4H-SiC (P63mc), O on C's site next to Ti on Si's site, 4H polytype, charge -1, spin 1/2, on the hexagonal site of C and the quasi-cubic site of Si, about Cs symmetry, nucleus: Si with 4 C at 1.84 to 1.91 Å, 3.34 Å from the atom with the most spin, mean of 2 alike by DD-PBE0 on HSE06 geometries (remark: the isotropic part lacks core polarization) -> isotropic hyperfine interaction with the ²⁹Si nucleus -16.5 MHz, anisotropic ²⁹Si hyperfine constant b (A∥ = a + 2b) -0.55 MHz
indium gallium oxide (amorphous, 1 In per 5 Ga), O atom (bonded to 2 In and 1 Ga at 1.88 to 2.20 Å), defect-free, melt-quenched sample 6 by DFT (r2SCAN) (remark: such values missed their lab check; a learned potential made the glass) -> ¹⁷O quadrupolar coupling constant C_Q 6.18 MHz, EFG asymmetry parameter η 0.49
IrSi (No. 62), migration of the indium interstitial, cell setting with b < a < c by PBEsol on r2SCAN geometries (remark: not checked against measurements) -> E$_m$ along [010] 1.96 eV, migration energy for three-dimensional diffusion 2.70 eV, dissolution energy of In at the rate-limiting saddle point (reference: bulk indium) 5.00 eV
near-interface Ge DB (three O back bonds) in nitrided GeO$_2$ on Ge(001), 5.1 Å into the amorphous GeO2 from interface 1, total charge 0, reaction: Ge• + HCl → Ge-Cl + H by r2SCAN+rVV10 (remark: one path at one site in one model; the released atom ends up bonded, not free; not checked against measurements) -> initial-state energy relative to the isolated neutral dangling bond and gas-phase HCl -0.07 eV, E$_{TS}$ relative to neutral DB + HCl(g) 0.79 eV, FS energy referenced to the separated reactants, neutral dangling bond and gas-phase HCl -0.29 eV
bare Mo(110), band of the antisymmetric Mo-N stretch of NH2 bonded to two Mo (one mode per cell) at the reacting site before the step NH2* → NH* + H* (earlier: NH2 is adsorbed alone), 1.1 nm² cell by rev-vdW-DF2 -> average length of the stretching bonds 2.175 angstrom
GaMe3 adsorbed on GaN(0001), with three Cl for every four top Ga atoms, 0.95 intact molecules per nm² by r2SCAN+rVV10 (remark: partly dissociated, with a bond stretched by over 18%; the slab has an unscreened polarization field; at best metastable, as a reacted form is lower in r2SCAN+rVV10; a bond of the surface opens) -> deformation energy of the substrate 1.96 eV, E$_{def}$(adsorbate) 2.44 eV, interaction energy of the deformed adsorbate and surface -5.14 eV, change in nonlocal dispersion energy on adsorption -0.40 eV
indium gallium oxide (amorphous, 1 In per 2 Ga), Ga atom (bonded to 5 O at 1.86 to 2.10 Å), defect-free, melt-quenched sample 8 by DFT (r2SCAN) (remark: such values missed their lab check; a learned potential made the glass) -> ⁷¹Ga QCC (C_Q) 23.5 MHz, EFG asymmetry parameter η 0.78
NF$_3$ on bare beta-Si$_3$N$_4$(0001), 0.67 intact molecules per nm² by rev-vdW-DF2//r2SCAN+rVV10 (remark: not checked against measurements; the surface is metastable, as it has a lower form; at best metastable, as a reacted form is lower in r2SCAN+rVV10) -> adsorption energy (negative if bound) -0.46 eV
amorphous CaMgSi$_2$O$_6$ network, one Ar atom, most stable site in a single supercell, center 2.42 Å from the nearest unperturbed host atom, shortest guest–host distance d(Ar–O) = 2.70 Å by r2SCAN on r2SCAN+rVV10 geometries (remark: not checked against measurements; a learned potential made the glass) -> solution energy E$_{sol}$ (gas-phase reference, negative = bound) 0.92 eV
CNH$_2$* → NH$_2$* + C* on Si/Ti-terminated Ti$_5$Si$_3$(0001) by RPBE//rev-vdW-DF2 (remark: the program warned about an electronic state; a lower path, on which other bonds change too, may exist) -> activation energy (E$_a$) relative to the adsorbed reactant state 1.20 eV
Cu$_2$O (No. 224), chlorine–vacancy defect pair (ClO–VO), lowest-energy structure taken separately for each charge by DD-r2SCAN (remark: not checked against measurements) -> relaxation volume of the defect with charge 0 -11.1 Å³
substrate-free film of 6 cation layers cut parallel to (0001) from a wurtzite-type ZnO crystal (P63mc), 1 each of F⁻ and H⁺ adsorbed on the positive and negative surfaces, respectively, per 2×2 cell of 36 Å² by LDA on r2SCAN+rVV10 geometries (remark: not checked against measurements; unsure, as the film's gap is nearly or fully closed in r2SCAN+rVV10; sensitive to the arrangement of H) -> vacuum-level shift on going from the negatively to the positively polarised face -2.05 eV
anatase TiO$_2$, manganese dopant on a titanium site (MnTi), charge +1, spin 2, about Cs symmetry, nucleus: Mn with 6 O at 1.84 to 1.94 Å, part of the defect and with the most spin by hybrid DFT (HSE06) (remark: not checked against measurements; a lower, rearranged state exists; a state with opposed spins is lower; the ground state is unsure) -> ⁵⁵Mn NQCC (eQV_zz/h) 11.2 MHz, EFG asymmetry parameter η 0.48
InP, sulfur–hydrogen defect pair (S$_{P}$–H$_{i}$), charge 0, atom: P with 4 In at 2.53 to 2.57 Å, 3.1 Å from the defect by HSE06 ΔSCF on r2SCAN geometries (remark: such values missed their lab check, which had only other elements; one k-point can split like atoms by about 0.3 eV) -> E$_B$(P 2p) − E$_B$(P 2p, perfect crystal) -0.14 eV
Ir(111) slab with a p(2×2) array of O adatoms in threefold fcc positions (¼ monolayer), surface Ir atom (bonded to H and 9 Ir, and to Si of the adsorbate; 1.1 Å below the adsorbate-free surface's top heavy atom) beside reacted SiH2(NMe2)2 (split into C4H12N2Si (on Ir and O), H (on O) and H (on Ir)), 0.98 nm⁻² coverage by r2SCAN on r2SCAN+rVV10 geometries (remark: other products may be lower) -> Ir Bader charge (ground state) -0.61 e, Bader charge of Ir with the core hole (hole charge included) -0.71 e
MoOBr$_2$ adsorbed on O-precovered (11.8 nm⁻²) Si-terminated Mo$_3$Si(110), in-plane cell area 1.35 nm² by rev-vdW-DF2 (remark: the surface itself rearranges; the layer rearranges into a higher form than its reference, and a lower one may exist; the layer has a lower arrangement that the search missed) -> net Bader charge of the adsorbate -1.22 e, ΔΦ (after minus before adsorption) 0.05 eV, harmonic ν$_{max}$ of the adsorbate 721 cm^-1